Compound  Symmetry  System  Functional  Result
Rb2KNb3O9  P3m1, trigonal  -  MACE-MPA-0 (machine-learned potential)  enthalpy of formation -2.55 eV atom⁻¹
HfTaS3Se  Pm, monoclinic  -  HSEsol  calculated electronic band gap 0.00 eV
Cs2OsCl5Br(100)  I4mm, tetragonal  10.9 Å slab  HSE06  max. atomic spin moment m_s 1.425 Bohr magnetons
Sc5BiSe4  Immm, orthorhombic  neutral selenium vacancy (site 2 of 2), 30 atoms per supercell  r2SCAN  avg. 1NN radial relaxation around the defect (+ outward, − inward) 0.091 Å; largest host-atom relaxation distance 0.137 Å